clean Mo(110) surface, surface Mo atom (bonded to H and 10 Mo, and to Al of the adsorbate; 0.1 Å above the adsorbate-free surface's top heavy atom; one of 3 alike) beside reacted AlH3(NMe3) (split into C3H11AlN (on Mo) and H (on Mo)), adsorption density 0.89 nm⁻² | RPBE ΔSCF on r2SCAN+rVV10 geometries (remark: its lab check passed, but had no case like this; other products may be lower) | Mo 3d5/2 core-level binding energy (CLBE, Fermi-level reference, aligned to one measured peak): 227.63 eV | Mo 3d5/2 binding energy shift relative to the substrate peak: -0.26 eV